Simulation summary

orthorhombic HfTiSi4 (Amm2), (010) surface plane, 3.6 Å thick layer
functional: GGA-PBE
work function Φ: 4.52 eV

orthorhombic TiPtSi2 (Pmn2_1), (100) surface plane, 8.0 Å thick layer
functional: LDA+SOC
work function Φ: 4.61 eV

AlAs, (110)-oriented film, thickness of about 8 Å, with substitution of the outermost As by N
functional: GGA-PBEsol
work function Φ: 4.87 eV

rhombohedral Ti2CN (R-3m), (10-10) surface plane, 5.2 Å thick layer
functional: GGA-PBE
work function Φ: 3.96 eV

orthorhombic VO2 (Pnma), (001) surface plane, 16.8 Å thick layer
functional: WC
work function Φ: 4.52 eV
measured: VO2 (P21/c): work function 4.81 eV

HfNbC2 (R-3m), (11-20) surface, 6.4 Å film
functional: rev-vdW-DF2
work function Φ: 3.95 eV

MoSi2-type FeAl2 (I4/mmm), (100) surface plane, 5.9 Å thick layer
functional: r2SCAN+rVV10
remark: doubtful
work function Φ: 4.16 eV

tetragonal IrCoCdSi (P4mm), (110) surface plane, 8.0 Å thick layer
functional: optB88-vdW
work function Φ: 4.70 eV

Pb6SSe5 (C2/m), (010) surface, 6.6 Å film
functional: GGA-PBE
work function Φ: 4.39 eV

orthorhombic CoWP (Pnma), (001) surface plane, 13.4 Å thick layer
functional: GGA-PBEsol
work function Φ: 4.40 eV

orthorhombic TaNbAsP (Imm2), (100) surface plane, 8.4 Å thick layer
functional: GGA-PBEsol
work function Φ: 4.79 eV

orthorhombic NbW (Cmme), (001) surface plane, 9.2 Å thick layer
functional: GGA-PBE
work function Φ: 4.48 eV

TiSSe, substitutional phosphorus impurity at the selenium site (P_Se) in a sheet, substituted fraction x = 1/12
functional: optB88-vdW
work function Φ: 5.83 eV

W4Mo (R-3m), (0001) surface, 18.2 Å film
functional: AM05
work function Φ: 3.71 eV

rhombohedral B2NP (R3m), (11-20) surface plane, 10.2 Å thick layer
functional: GGA-PBEsol
work function Φ: 4.80 eV

B20 MnGe, (001) surface plane, 9.5 Å thick layer
functional: r²SCAN
work function Φ: 4.35 eV